harmonic transition-state theory on rev-vdW-DF2 run on surface reaction cyclo[CCH(O)CHCHCH](ads) → cyclo[CCCH(O)CHCH](ads) + H(ads) on Ru(10-15) (remark: this method missed its lab check on barriers) finished: lg(k_fwd/s⁻¹) at 200 °C = 9.0, lg(k_fwd/s⁻¹) at 300 °C = 9.8, lg(k_fwd/s⁻¹) at 400 °C = 10.3, lg(k_rev/s⁻¹) at 300 °C, site-normalised, unit coverages = 7.0
harmonic transition-state theory on RPBE//rev-vdW-DF2 run on the reaction MoCp(NO)* → Mo(NO)* + (Cp)* on Mo(110) (remark: the path may rise further; only an estimate, as no saddle converged) finished: lg(k_fwd/s⁻¹) at 200 °C = 0.8, lg(k_fwd/s⁻¹) at 300 °C = 3.0, lg(k_fwd/s⁻¹) at 400 °C = 4.5